First-principles data

Formula & Symmetry & System & Functional & Remark & Result \\
\hline
RuO₄(ads) → RuO₃(ads) + O(ads) on Ru(10-15) at a Si precoverage of 5.9 nm⁻² & - & in-plane cell area 1.35 nm² & RPBE//rev-vdW-DF2 & the barrier may be far too high, as the top wasn't joined to the reactant; no saddle, as the path falls straight to the products & energy barrier of the proposed pathway from the adsorbed reactant 0.48 eV; apparent barrier along the proposed path, referenced to the gas-phase reactant -4.24 eV \\
a-Hf₀.₅Zr₀.₅O₂-coated a-SiO₂ & - & Zr atom (bonded to 6 O at 2.03 to 2.49 Å; 3.9 Å from the defect's centre; 6.0 Å into the amorphous Hf0.5Zr0.5O2 from the interface) at interstitial H (charge +2; spin moment 1 μB; 5.0 Å into the amorphous Hf0.5Zr0.5O2 from the interface) in a stack & HSE06 ΔSCF & atoms' shifts narrowly missed their lab check; one small model of the interface; the mean of any spin-split line & ΔEB(Zr 3d) referenced to the average line position inside the a-Hf₀.₅Zr₀.₅O₂ layer without the defect 0.54 eV \\
hafnium diboride (HfB₂) & P6/mmm, no. 191 & migration of the Co interstitial & optB86b-vdW on r2SCAN geometries & not checked against measurements; may not be converged with the cell's size & solution energy at the highest saddle point, relative to bulk Co 8.10 eV \\
4H-carborundum & P6₃mc, no. 186 & Be dopant on a Si site adjacent to a Ge dopant on a Si site, 4H polytype, charge -1, spin 1/2, on the hexagonal site of Si and the hexagonal site of Si, about C1 symmetry, nucleus: C with 4 Si at 1.88 to 1.90 Å, 2.97 Å from the atom with the most spin, mean of 2 alike & HSE06 & - & ¹³C isotropic hyperfine parameter a_iso 10.4 MHz; ¹³C anisotropic hyperfine parameter b (A∥ = a + 2b) 4.10 MHz; ∫(ρ↑ − ρ↓) dV over the atom's Voronoi cell 0.036 electrons; Ns↑ − Ns↓ in the atom's PAW sphere 0.002 electrons; l = 1 component of the spin population in the atom's PAW sphere 0.021 electrons \\
anatase (titania) & - & Bi dopant on a Ti site, charge 0, spin 1/2, about D2d symmetry, nucleus: Ti with 6 O at 1.88 to 1.99 Å, 6.19 Å from the atom with the most spin, mean of 4 alike & PBEsol on HSE06 geometries & this charge is never the stable one & A_iso(⁴⁷Ti) -2.30 MHz; ⁴⁷Ti anisotropic hyperfine coupling b (A∥ = a + 2b) -0.25 MHz; e²qQ/h of ⁴⁷Ti -10.4 MHz; ∫(ρ↑ − ρ↓) dV over the atom's Voronoi cell 0.003 electrons \\
bare (0001)-oriented β-Si₃N₄ surface & - & Cl atom (in Cl2HSi; bonded to Si, and to Si of the surface) of reacted SiHCl3 (split into Cl2HSi (on N and Si) and Cl (on Si)), adsorbed at a surface density of 0.67 × 10¹⁴ per cm² & r2SCAN on r2SCAN+rVV10 geometries & the surface is metastable, as it has a lower form; other products may be lower & ground-state QTAIM charge of Cl -0.75 e; Bader charge on Cl in the core-hole state, including the charge of the hole -0.05 e; Bader electron gain ΔN of the adsorbate in response to core ionization (overestimates the transferred charge) 0.24 \\
orthorhombic (Pca2_1) Hf₀.₅Zr₀.₅O₂(001) ferroelectric capacitor with W(110) electrodes at zero bias & - & 8 cation planes thick, ordered alloy, bcc W strained to fit the film, abrupt single-domain model, polarization counted from cubic fluorite, with V in place of all the outermost cations and 1/2 O added for each outermost cation at its top interface, at the bottom electrode & LDA on r2SCAN+rVV10 geometries & the same calculation in r2SCAN+rVV10 missed its lab check; sensitive to spin; includes any change in the interface's bonding & change in electron Schottky barrier height on polarization reversal (P away from minus toward the electrode) -0.38 eV \\
zirconium orthosilicate (ZrSiO₄) & I4₁/amd, no. 141 & Al dopant on a Si site adjacent to a N dopant on an O site, charge +3, spin 1/2, about C1 symmetry, nucleus: O with 1 Si at 1.63 Å and 2 Zr at 2.12 to 2.34 Å, 2.86 Å from the atom with the most spin & HSE06 & - & ¹⁷O hyperfine coupling (Axx + Ayy + Azz)/3 -3.90 MHz; ¹⁷O dipolar hyperfine coupling T (A∥ = a_iso + 2T) -1.82 MHz; ¹⁷O quadrupole coupling constant -2.99 MHz; EFG asymmetry parameter η 0.85; ∫(ρ↑ − ρ↓) dV over the atom's Voronoi cell 0.010 electrons; Ns↑ − Ns↓ in the atom's PAW sphere 0.001 electrons \\
bare, unpassivated (-111) surface of the monoclinic polymorph of ZrO₂ & - & C atom (in C3H5O2; bonded to 2 O and C) of reacted EtCOOH (split into C3H5O2 (on Zr) and H (on O)), adsorbed at a surface density of 0.75 × 10¹⁴ per cm² & r2SCAN on r2SCAN+rVV10 geometries & other products may be lower & ground-state QTAIM charge of C 1.61 e \\
indium gallium oxide (amorphous, 3 In per 1 Ga) & - & O atom (bonded to 2 In and 1 Ga; 3.27 Å from the defect) at an O vacancy (charge +2; the missing O was bonded to 3 In and 1 Ga; nearest metals In at 2.1 Å, Ga at 2.4 Å, In at 2.5 Å, In at 2.7 Å and Ga at 3.3 Å) & r2SCAN & not checked against measurements; a learned potential made the glass; without the cell's charged background, about 0.2 eV higher per unit of positive charge; with the core hole its sign may differ & initial-state O 1s core-level binding energy shift relative to the O average in the defect-free film 0.26 eV; ΔEB(O 1s, initial state) with respect to the same site in the defect-free cell 0.21 eV \\
indium(III) phosphide (InP) & - & interstitial P, charge 0, Cs symmetry, local vibrational mode: the 3rd highest of 3 found about its light atoms, mostly of atoms other than the defect's P, in a phonon gap & r2SCAN & - & proportion of the vibrational mode's kinetic energy localised on one phosphorus atom 2.13 Å from the defect's phosphorus 0.71; KE(In)/KE(mode) for In at 2.91 Å from defect P (higher ratio of 2 such atoms) 0.07; proportion of the vibrational mode's kinetic energy carried by an In neighbour 2.91 Å away from the P of the defect (lesser share of 2 such neighbours) 0.07; mode kinetic energy fraction on the defect P 0.04 \\
rearranged form of amorphous InGaZnO4 with OH, then modified (added HF: 5.2 per nm²) & - & recoil ejection of F from the surface, kick along the outward normal to the F atom, which has 1 F-Zn bond to the surface and lies 0.69 Å below the highest atom, 1.16 nm² cell at 0 K & HSE06 on r2SCAN geometries & not checked against measurements; a learned potential made the glass & energy required to fully detach neutral F without re-optimisation of any atomic positions 5.97 eV \\